Calculated properties

When Mg4CuIn(101) (space group I422) is calculated with r²SCAN, the surface energy σ is 0.76 J/m2.